Calculated properties

crystal	space group	system	theory	remark	d$_{min}$(Nb–O), q = 0 [Å]	Nb displacement from the ideal lattice site, charge state 0 [Å]
rutile GeO2	P42/mnm	Nb on Ge's site	DFT (r2SCAN)	this charge state isn't settled	1.98	0.00